Computed values

compound & symmetry & theory & result \\
\hline
SnAuNb4B2 & P-6m2, no. 187 & r2SCAN & niobium 4d occupation number per atom 4.1; occupied Nb 4d band centre relative to EF -2.71 eV; gold 5d occupation number per atom 9.5; occupied Au 5d band centre relative to EF -4.85 eV; tin 5s occupation number per atom 1.3; occupied Sn 5s band centre relative to EF -7.93 eV \\
RuCu2YCeSr2O10 & I4mm, no. 107 & r2SCAN+U & cerium 5d occupation number per atom 1.4; occupied Ce 5d band center relative to the valence band maximum -3.80 eV; cerium 4f occupation number per atom 0.9; occupied Ce 4f band center relative to the valence band maximum -2.17 eV; yttrium 4d occupation number per atom 1.2; occupied Y 4d band center relative to the valence band maximum -3.36 eV \\
In4AuIr & P4/mmm, no. 123 & r2SCAN & iridium 5d occupation number per atom 8.2; occupied Ir 5d band centre relative to EF -2.40 eV; gold 5d occupation number per atom 9.5; occupied Au 5d band centre relative to EF -5.33 eV; indium 5s occupation number per atom 1.1; occupied In 5s band centre relative to EF -5.85 eV \\
Ag3InHfTe4 & P-43m & r2SCAN+rVV10 & silver 4d occupation number per atom 9.9; occupied Ag 4d band center relative to the valence band maximum -3.87 eV; indium 5s occupation number per atom 1.8; occupied In 5s band center relative to the valence band maximum -3.13 eV; indium 5p occupation number per atom 1.1; hafnium 5d occupation number per atom 3.0 \\